Computed values

crystal; space group; system; functional; remark; result
F on O's site in amorphous In-Ga oxide (In:Ga = 3:1); -; at an O site originally bonded to Ga at 1.85 Å, In at 2.17 Å, In at 2.31 Å, In at 2.32 Å; r²SCAN; "a learned potential made the glass; not checked against measurements; one site in one model"; Fermi level, counted upwards from the conduction band minimum, at which the ion takes two electrons and parts into a neutral O vacancy and a distant ion (charge +1) 1.05 eV
migration of Zn along a Σ3 [1-10](111) symmetric tilt grain boundary in fcc-Cu; -; -; RPBE; the same calculation in r2SCAN missed its lab check; "Q = E_f + Em along [1-10] (E_f = 0 if no defect must form) 1.61 eV; Q = E_f + Em along [11-2] (E_f = 0 if no defect must form) 1.61 eV; change in diffusion activation energy from bulk to boundary (direction of lowest activation energy) -0.03 eV; ΔQ + E_seg for the direction of lowest activation energy, with ΔQ = Qgb − Q_bulk -0.03 eV"
regular Zr-O bond near the interface of amorphous-SiO2-supported orthorhombic Hf0.5Zr0.5O2(100); -; 0.6 Å into the orthorhombic Hf0.5Zr0.5O2 from interface 1, total charge 0, reaction: Zr-O + H2 → Zr-H + H-O; RPBE; "one path at one site in one model; not checked against measurements"; "EIS − E(site⁰) − E(H2, gas) 0.45 eV; relative energy of the transition state (zero: separated neutral site and H2 gas molecule) 2.14 eV; EFS relative to neutral site + H2(g) 1.37 eV"
a-In–Ga–Zn–O with cation ratio In:Ga:Zn = 2:3:1; -; Ga atom (bonded to 4 O at 1.80 to 1.90 Å), quenched structure 5, no defects; LAK on r2SCAN geometries; "such values missed their lab check; a learned potential made the glass"; ⁷¹Ga quadrupole coupling constant (C_Q) -15.2 MHz
amorphous La2Si2O7; -; reaction La-O + H2 → La-H + H-O of one molecule with one La-O bond, at one 2.64 Å bond picked as typical, with the attacked La bonded to 8 O, and the leaving O to 1 Si and 3 La at angles of 94°, 98° and 113° to the bond; PBE0-D3(BJ) on r2SCAN+rVV10 geometries; "a learned potential made the glass; the attacked bond doesn't fully break"; "theoretical band gap Eg at Γ for the transition structure 5.85 eV; theoretical Γ-point band gap of the product supercell 5.71 eV"
wurtzite GaN; P63mc; Cd on Ga's site next to Cd on Ga's site, net spin 2 μB at charge 0 and 1 μB at charge -1; HSE06 + one-dimensional multiphonon theory; "from an extrapolated curve; near or past the s-wave limit, so it only shows fast capture; such values missed their lab check badly, and real capture can be far faster"; "hole-capture cross section of the -1 charge state at 300 K, direct multiphonon process 6.6e-13 cm²; hole-capture cross section of the -1 charge state at 150 K, direct multiphonon process 1.2e-12 cm²; hole-capture cross section of the -1 charge state at 450 K, direct multiphonon process 4.8e-13 cm²; Cp (300 K, direct multiphonon capture, defect charge q = -1 before capture) 6.6e-06 cm³/s; local Arrhenius activation energy of the cross-section for capturing a hole at charge -1, near 300 K -0.02 eV"
titanium disilicide; Cmcm, orthorhombic; Re_Ti defect; optB86b-vdW on r2SCAN geometries; not checked against measurements; Re impurity formation energy, referenced to bulk Re and bulk Ti 2.38 eV
GaF3(01-12) with one added GaF3 unit; -; reaction Ga* + F* + HBr(g) → GaBr* + HF(g) at the added Ga atom (originally bonded to 6 F), cell area 2.01 nm²; HSE06-D3(BJ)//r2SCAN+rVV10; not checked against measurements; reaction energy ΔE for taking up the ligand -0.57 eV
gaseous Pt(CO)2(NCMe); -; name: (acetonitrile)dicarbonylplatinum; ωB97M-V without VV10//ωB97X-D3(BJ); not checked against measurements; orientationally averaged static electronic polarizability 14.3 Å3
wurtzite aluminum nitride; -; Pd_Al defect, charge +2, spin 1/2, about Cs symmetry, nucleus: Al with 4 N at 1.86 to 1.95 Å, 3.21 Å from the atom with the most spin, mean of 2 alike; r2SCAN on HSE06 geometries; -; "²⁷Al nuclear quadrupole coupling constant (NQCC) 6.57 MHz; net spin within the atom's Voronoi cell 0.005 electrons"
NbSi2; P6222; C40 structure, in tension along [2-1-10], other stresses relaxed; GGA-PBEsol; -; "true stress at 15% tensile strain 29.2 GPa; true stress at 17.5% tensile strain 30.2 GPa; true stress at 20% tensile strain 30.2 GPa; true stress at 22.5% tensile strain 29.5 GPa"
amorphous Ta2O5 surface with an OH density of 4.7 nm⁻²; -; "reaction O-H* + O-Hf(NEtMe)3* → (O)2Hf(NEtMe)2* + HNEtMe (later ligand exchange; following O-H* + Hf(NEtMe)4 → O-Hf(NEtMe)3* + HNEtMe; the grafted Hf is bonded to one O and one OH of the surface), surface supercell of 1.27 nm²"; r2SCAN+rVV10; "this method missed its lab check on barriers; may be largely strain; one patch of a glass that a learned potential made"; "activation barrier from an intermediate 0.08 eV; reverse barrier from the adsorbed products 1.22 eV; Ea,overall incl. desorption (largest energy increase from any state to a later one) 0.96 eV"
O3* on hfac-precovered Ir(211) (1.6 hfac/nm²); -; 1.82 nm² cell, hfac: hexafluoroacetylacetonate; r2SCAN+rVV10//rev-vdW-DF2; "the same calculation in rev-vdW-DF2 missed its lab check on clean surfaces; an adsorbed state may be short-lived; only a state on top of the layer, and a chemisorbed one may have been missed; it may split as it lands"; adsorption energy (negative values indicate binding) -0.27 eV
vanadium aluminum carbide; P63/mmc, hexagonal; Pt_V defect; PBEsol on r2SCAN geometries; not checked against measurements; Pt impurity formation energy, referenced to bulk Pt and bulk V 1.85 eV
the aqueous cleavage of the In-O bond of In(OH)F(H2O)-OIn(OH)2(H2O) (a cluster model of In2O3) by water; -; 3 further explicit waters, in pure water, hydrolysis; r2SCAN-D4/SMD//B3LYP-D4; "this method missed its lab check; the change with temperature is unreliable; the metal has fewer neighbors than in many solids, so may react far more easily than its film; the metal may hold too few waters; ωB97M-V's barriers on metals are below measured ones; forms with a further bridge, which can be much lower, were left out"; "common logarithm of the transition-state theory (TST) rate per bond per second in pure water at 80 °C 7.8; common logarithm of the transition-state theory (TST) rate per bond per second in pure water at 160 °C 8.6"
ceria (CeO2); -; Be_Ce defect; HSE; "r2SCAN misplaces the host's 4f levels; a charge may not be stable; the host's gap may be too narrow"; "(4+/3+) transition level above the valence band 1.05 eV; (4+/3+) transition level below the conduction band 2.57 eV; (3+/2+) triple donor level above the valence band 1.27 eV; (3+/2+) triple donor level below the conduction band 2.36 eV"
BeO; P63mc; wurtzite structure, in tension along [10-10], other stresses relaxed; r²SCAN; not checked against measurements; engineering strain corresponding to the ideal tensile strength 13.2 %
Al4Sb3As; P-43m, cubic; O_i defect, ordered alloy; HSE; "a lower state may be missing; spin-orbit coupling matters here, and is left out; a charge may not be stable; this method missed its lab check"; "(+/0) donor level above the valence band 0.07 eV; (+/0) donor level below the conduction band 1.35 eV"
rutile SnO2; P42/mnm; F on O's site next to Zn on Sn's site, charge 0, spin 1/2, about Cs symmetry, nucleus: Zn with 4 O at 1.97 to 2.08 Å, part of the defect, 2.3 Å from the atom with the most spin; HSE; the isotropic part lacks core polarization; "⁶⁷Zn Fermi contact parameter a -4.62 MHz; ⁶⁷Zn anisotropic hyperfine constant b (A∥ = a + 2b) 0.19 MHz"
O-site N in amorphous Ga-Zn mixed oxide ([Ga]:[Zn] = 1:1); -; at an O position whose bonds measured 1.85 and 1.89 Å to Ga and 1.97 Å to Zn before the defect was introduced; HISS; "a learned potential made the glass; not checked against measurements, and a related check on crystals missed; one site in one model; includes a lasting rearrangement of the glass"; "(+/-) transition level below the conduction band 2.02 eV; (+/-) transition level above the valence band 1.74 eV"
m-zirconia; -; Pd_Zr defect, charge +2, spin 1, about C1 symmetry, nucleus: O with 1 Pd at 1.99 Å and 2 Zr at 2.33 to 2.45 Å, with the most spin; HSE; a lower, rearranged state exists; p-orbital spin population in the atom's PAW sphere 0.721 electrons
Si-Ge bond breaking by F⁻(aq) in SiGe modeled as a SiH2F-GeH3 cluster; -; plus 3 explicit H2O, etchant conc. 1 M, proceeding associatively; r2SCAN-D4/SMD//B3LYP-D4; "this method missed its lab check; the change with temperature is unreliable; ωB97M-V's barriers for Ge and SiGe are far above those from measured etch rates"; common logarithm of the transition-state theory (TST) rate per bond per second in 1 molar etchant at 80 °C 6.6
reaction Ti(N(CH3)2)2Cl2* → Ti(N(CH3)2)2Cl* + Cl* on Al-terminated Al3Ti(110) precovered with 8.6 Cl per nm²; -; A = 1.4 nm²; harmonic transition-state theory on RPBE//rev-vdW-DF2; "the surface itself rearranges; the layer rearranges into a higher form than its reference, and a lower one may exist; may include a further rebuilding of the surface; the layer is metastable; only an estimate, as no saddle converged; may be too fast, as any rise to the separated fragments isn't counted; the reactant is unbound in this method, so this means little"; "log10 of the forward rate constant in s⁻¹ at 200 °C -8.5; log10 of the forward rate constant in s⁻¹ at 300 °C -4.9; log10 of the forward rate constant in s⁻¹ at 400 °C -2.4"
wurtzite AlN with 16.7% Ca and 16.7% Hf on the cation sublattice; -; ε = -3% (biaxial), (0001) film, Al32Ca8Hf8N48 SQS supercell, collective wurtzite-to-wurtzite inversion via the layered-hexagonal geometry; LDA; not checked against measurements; "end-point energy difference of the switching path (final minus initial) at fixed dopant arrangement -14.9 meV per formula unit; switched charge density along c divided by two (Ps) 130.6 μC cm⁻²"